First-principles data

Compound & Symmetry & Theory & Remark & TiCrN$_{2}$–TiVN$_{2}$ mixing energy (R$\bar{3}$m endmembers as reference) [meV atom⁻¹] \\
\hline
monoclinic Cr$_{2}$N$_{6}$Ti$_{3}$V & C2/m & r²SCAN & doubtful: the reference from which the result counts may be unsound & 8.549 \\